Calculated properties

1. La4YAu5 in P4/mmm: DFT-r2SCAN ε′(633 nm) -4.5, imaginary part of the dielectric function at 633 nm 16